Calculated properties

hexagonal Hf₄C₂SbAs (P6̄m2, no. 187), (112̄0)-oriented surface, 8.4 Å slab
functional: DFT-HSE06
WF: 3.9 eV

ScCoBN (P4/nmm), (100) surface, 6.6 Å film
functional: vdW-DF3-opt2
WF: 4.3 eV

tetragonal Ta₂Nb₂Ru (I4/mmm, no. 139), (110)-oriented surface, 9.0 Å slab
functional: r²SCAN+rVV10
WF: 4.6 eV

Hf3Zn2In, (101) film, about 12 Å thick ({301} on the underlying tetragonal axes), with Al for the outermost Zn
functional: AM05
WF: 3.7 eV

tetragonal BaMnRuP₂ (I4̄m2, no. 119), (100)-oriented surface, 7.8 Å slab
functional: DFT-PBEsol
WF: 3.9 eV

NbTe₃, two-dimensional (2D) nanosheet
functional: MS-B86bl
WF: 4.7 eV

ScCu₄P₂, film, in (112̄0) orientation,, thickness ≈ 8 Å, indices referred to the ordered cell
functional: DFT-r2SCAN
WF: 4.3 eV

tetragonal TaRuAu (I4mm, no. 107), (110)-oriented surface, 11.7 Å slab
functional: DFT (LDA)
WF: 5.1 eV